DFT results

1. LaCu2NaP2 (space group P-3m1): BLYP (remark: doubtful: it includes the strain energy of another functional's geometry) ΔH_f -0.73 eV per atom